DFT results

With PW6B95-D3(BJ)//ωB97X-D3(BJ), we obtain for the reactant complex of the gas-phase protolysis Mo(N(CH3)2)4 + N2H4 → Mo(N(CH3)2)3(NH2NH) + HN(CH3)2 (singlet) (remark: not checked against measurements) a 298 K enthalpy referenced to the isolated reactants of -19.2 kJ mol⁻¹.
Calculations on the gas-phase pre-insertion complex of Al(CH3)2Cl and SiHCl leading to Al(SiHClCH3)(CH3)Cl (in the singlet electronic state) with ωB97M-V//ωB97X-D3(BJ) (remark: not checked against measurements) yield a 298 K enthalpy referenced to the isolated reactants of -104.2 kJ mol⁻¹.
With r²SCAN-D4//ωB97X-D3(BJ), we obtain for the product complex of the gas-phase abstraction Co(acac)2 + O → Co(CH3C(O)CHC(CH2)O)(acac) + OH (sextet; acac: acetylacetonate) (remark: not checked against measurements) a 298 K enthalpy referenced to the isolated reactants of -242.1 kJ mol⁻¹.
Calculations on the pre-reaction complex of the gas-phase protolysis PtF6 + CH3OH → Pt(CH3O)F5 + HF (in the S = 1 spin state) with ωB97M-V//ωB97X-D3(BJ) (remark: not checked against measurements; strong spin-orbit coupling is left out) yield a 298 K enthalpy referenced to the isolated reactants of -166.1 kJ mol⁻¹.
Calculations on the reactant complex of the gas-phase ligand exchange SiH3N(CH3)2 + Ga(CH3)3 → SiH2(CH3)(N(CH3)2) + GaH(CH3)2 (in the singlet electronic state) with r²SCAN-D4//ωB97X-D3(BJ) (remark: not checked against measurements) yield a 298 K enthalpy referenced to the isolated reactants of -68.8 kJ mol⁻¹.
With PW6B95-D3(BJ)//ωB97X-D3(BJ), we obtain for an intermediate in the homogeneous gas-phase conversion of Pt(CH3O)F5 and CH3OH into Pt(CH3O)2F4 and HF via protolysis (triplet, whose only reacting bonds are the old Pt-F and the new H-F) (remark: not checked against measurements; a species has a lower, rearranged form; strong spin-orbit coupling is left out) a 298 K enthalpy referenced to the isolated reactants of -31.8 kJ mol⁻¹.
With ωB97M-V//ωB97X-D3(BJ), we obtain for an intermediate in the gas-phase ligand-exchange reaction Pt(CH2CHCH2)2 + SiCl(CH3)3 → Pt(CH2CHCH2)Cl + Si(CH2CHCH2)(CH3)3 (singlet spin state, its reacting bonds limited to the old platinum–carbon and the new platinum–chlorine) (remark: not checked against measurements) a 298 K enthalpy referenced to the isolated reactants of 46.9 kJ mol⁻¹.
With ωB97M-V//ωB97X-D3(BJ), we obtain for the product complex of the gas-phase protolysis NiCp2 + CH3CH2OH → Ni(CH3CH2O)Cp + CpH (in the S = 1 spin state) (remark: not checked against measurements) a 298 K enthalpy referenced to the isolated reactants of 53.9 kJ mol⁻¹.
With r²SCAN-D4//ωB97X-D3(BJ), we obtain for the product complex of the gas-phase protolysis Ni(EtCp)2 + HI → Ni(EtCp)I + EtCpH (triplet; EtCpH: 1-ethylcyclopentadiene) (remark: not checked against measurements) a 298 K enthalpy referenced to the isolated reactants of -53.4 kJ mol⁻¹.
With ωB97M-V//ωB97X-D3(BJ), we obtain for the product complex of the gas-phase protolysis TiH2Br2 + H2 → TiH3Br + HBr (singlet) (remark: not checked against measurements) a 298 K enthalpy referenced to the isolated reactants of 161.9 kJ mol⁻¹.
Calculations on the reactant complex of the gas-phase oxygen transfer TaHCp2 + N2O → TaH(O)Cp2 + N2 (in the S = 1 spin state) with PBE0-D3(BJ)//ωB97X-D3(BJ) (remark: not checked against measurements; strong spin-orbit coupling is left out) yield a 298 K enthalpy referenced to the isolated reactants of -46.6 kJ mol⁻¹.
With r²SCAN-D4//ωB97X-D3(BJ), we obtain for the reactant-complex minimum on the gas-phase potential energy surface for the protolysis Al(C2H5)3 + CH3C(O)OH → Al(CH3C(O)O)(C2H5)2 + C2H6 (in the singlet electronic state) (remark: not checked against measurements) a 298 K enthalpy referenced to the isolated reactants of -98.6 kJ mol⁻¹.
With r²SCAN-D4//ωB97X-D3(BJ), we obtain for an intermediate of the gas-phase ligand exchange NbHCl4 + BH3 → NbH2Cl3 + BH2Cl (singlet, with both the old and the new bonds) (remark: not checked against measurements) a 298 K enthalpy referenced to the isolated reactants of -78.8 kJ mol⁻¹.
With r²SCAN-D4//ωB97X-D3(BJ), we obtain for the reactant complex of the gas-phase abstraction Cu(Me-amd) + O → Cu(CH3NC(CH2)NCH3) + OH (triplet; Me-amd: N,N'-dimethylacetamidinate) (remark: not checked against measurements) a 298 K enthalpy referenced to the isolated reactants of -324.3 kJ mol⁻¹.
Calculations on the pre-reaction complex of the gas-phase protolysis RuF5 + H2O2 → Ru(OOH)F4 + HF (spin quartet) with ωB97M-V//ωB97X-D3(BJ) (remark: not checked against measurements) yield a 298 K enthalpy referenced to the isolated reactants of -76.1 kJ mol⁻¹.
With ωB97M-V//ωB97X-D3(BJ), we obtain for the reactant-side complex (gas-phase oxidative addition, PtCl2(CO) + PH3 → PtH(PH2)Cl2(CO)) (in the singlet electronic state) (remark: not checked against measurements) a 298 K enthalpy referenced to the isolated reactants of -193.4 kJ mol⁻¹.
With r²SCAN-D4//ωB97X-D3(BJ), we obtain for the reactant-side complex (gas-phase oxidative addition, RuH2(PF3)3 + CH3OH → RuH3(CH3O)(PF3)3) (in the singlet electronic state) (remark: not checked against measurements) a 298 K enthalpy referenced to the isolated reactants of -90.8 kJ mol⁻¹.
With ωB97M-V//ωB97X-D3(BJ), we obtain for an intermediate of the gas-phase ligand exchange Ta(CH3)Cl4 + Al(CH3)3 → Ta(CH3)2Cl3 + Al(CH3)2Cl (singlet, with both the old and the new bonds) (remark: not checked against measurements) a 298 K enthalpy referenced to the isolated reactants of -59.9 kJ mol⁻¹.
With PBE0-D3(BJ)//ωB97X-D3(BJ), we obtain for the product complex of the gas-phase abstraction Pt(MeCp)(CH3)3 + F → Pt(MeCp)(CH2)(CH3)2 + HF (spin multiplicity 2) (remark: not checked against measurements) a 298 K enthalpy referenced to the isolated reactants of -184.7 kJ mol⁻¹.
With ωB97M-V//ωB97X-D3(BJ), we obtain for an intermediate of the gas-phase protolysis Ru(dmpd)2 + HI → Ru(dmpd)I + Hdmpd (singlet, whose only reacting bonds are the old Ru-C and the new H-C; Hdmpd: 2,4-dimethyl-1,3-pentadiene, dmpd: 2,4-dimethylpentadienyl) (remark: not checked against measurements) a 298 K enthalpy referenced to the isolated reactants of -4.0 kJ mol⁻¹.
Calculations on the reactant complex of the gas-phase protolysis Ti(CH3)Cl3 + CH3OH → Ti(CH3O)(CH3)Cl2 + HCl (singlet) with r²SCAN-D4//ωB97X-D3(BJ) (remark: not checked against measurements) yield a 298 K enthalpy referenced to the isolated reactants of -43.2 kJ mol⁻¹.
With ωB97M-V//ωB97X-D3(BJ), we obtain for the product complex of the gas-phase protolysis Ti(N(CH3)2)3Cp + HI → Ti(N(CH3)2)3I + CpH (singlet) (remark: not checked against measurements) a 298 K enthalpy referenced to the isolated reactants of -64.5 kJ mol⁻¹.
Calculations on an intermediate of the gas-phase addition Ta((CH3)3CN)(N(CH3)2)3 + SiH2Cl2 → Ta(SiH2ClNC(CH3)3)(N(CH3)2)3Cl (singlet spin state, old bonds retained alongside the new) with r²SCAN-D4//ωB97X-D3(BJ) (remark: not checked against measurements) yield a 298 K enthalpy referenced to the isolated reactants of -10.7 kJ mol⁻¹.
Calculations on the product complex of the gas-phase protolysis MnCp2 + CH3OH → Mn(CH3O)Cp + CpH (sextet) with PBE0-D3(BJ)//ωB97X-D3(BJ) (remark: not checked against measurements; a ground state's spin is unsure) yield a 298 K enthalpy referenced to the isolated reactants of 9.2 kJ mol⁻¹.